Formula & Space group & Theory & Remark & Total magnetic moment per atom [μB per atom] \\
\hline
ScRh3 & Pm-3m & PBE+D3 & - & 0.00 \\
A15 Cr3Ga & Pm-3n & revTPSS & - & 0.00 \\
szomolnokite (FeSO4·H2O) & C2/c & r2SCAN0 & in its own antiferromagnetic order & 0.00 \\
hexagonal Laves phase ScOs2 & - & vdW-DF3-opt2 & - & 0.00 \\